r²SCAN+SOC run on InSnCu2 (P-3m1), P-3m1 order with 50% unlike pairs finished: DOS within ~0.4 eV of E_F = 0.327 states/eV per atom
r2SCAN run on VAg5 (P2/m), at 1.5 GPa finished: DOS within ~0.4 eV of E_F = 0.457 states/eV per atom, largest on-site spin moment = 2.749 μB
PBEsol run on In3Ga3N3PAs2 (P1), at 4.5 GPa finished: DOS within ~0.4 eV of E_F = 0.185 states/eV per atom
PBEsol run on Ta3WTi2C6 (P-3m1), -1% uniaxial strain along [11-20] finished: DOS within ~0.4 eV of E_F = 0.323 states/eV per atom, ΔE vs. the undeformed cell = 1.633 meV atom⁻¹, uniaxial tensile stress (negative in compression) = -5.167 GPa